DFT results

compound, symmetry, system, theory, remark, result, experimental value
BaSrTi2O6, No. 225, -, DFT (r2SCAN), -, formation energy -3.47 eV per atom, -
MoTaSe4, -, sheet, rev-vdW-DF2, -, formation energy -0.64 eV per atom, -
ZrRu2N3, No. 139, in the ZrNb2N3 lattice, DFT (PBE), -, DOS within ~0.2 eV of E_F 0.593 states/eV per atom; spin polarization around the Fermi energy -27.82 %; maximum local spin moment 0.461 μB, -
C, -, "ultrathin sheet, isotropic in-plane strain of +0.8%", DFT (PBEsol), without LO-TO splitting, highest optical phonon frequency at Γ 1536 1/cm, -
RbThCuS3, Cmcm, -, DFT (r2SCAN), -, volume 26.4 Å^3/atom, -
BiSbSTe2, No. 160, "(0001) biaxial strain, ε = -1%", r²SCAN+D4, -, energy relative to the unstrained structure 1.619 meV/atom; average of the two in-plane principal stresses (tension taken as positive) -0.845 GPa, -
SiGe5N8, Pm, "+1.5% biaxial strain in the (010) plane, other dimensions held", DFT (LDA), -, conduction-band effective mass 0.30 mₑ, -
wurtzite HgSe, -, -, PET-OMat-S (machine-learned potential), -, formation energy -0.19 eV per atom, "HgSe (sphalerite, F-43m): formation enthalpy -58.6 kJ/mol"
SnGeSSe, No. 26, "(001) biaxial strain, ε = -2%", rev-vdW-DF2, doubtful: the gap is so narrow that the bands may be inverted, conduction-band effective mass 0.26 mₑ, -
CuGaCd, No. 47, -, DFT (LDA), -, DOS within ~0.2 eV of E_F 0.307 states/eV per atom; Fermi-surface average of v_F 10.60 10⁵ m/s, -
Hf3N4, No. 220, -, DFT (r2SCAN), -, formation energy -1.67 eV per atom, -
Si4GeC3, No. 215, uniaxially strained by -1% along [111], DFT (LDA), doubtful, DOS within ~0.2 eV of E_F 0.107 states/eV per atom, -
TaW2ReSe8, Pmm2, "+1.6% uniaxial strain along [001], other dimensions held", PBE+D3(BJ), -, net spin moment 0.01 μB per atom, -
In3AlP4, R3m, -, DFT (r2SCAN), doubtful: it includes the strain energy of another functional's geometry, formation energy -0.44 eV per atom, -
KYNb2O6, No. 123, -, TPSS, doubtful: it includes the strain energy of another functional's geometry, formation energy -2.68 eV per atom, -
kyanite (Al2SiO5), -, uniaxially strained by -3% along [001], SevenNet-0+D3(BJ) (machine-learned potential), -, energy relative to the unstrained structure 7.350 meV/atom; uniaxial tensile stress (negative in compression) -8.366 GPa, -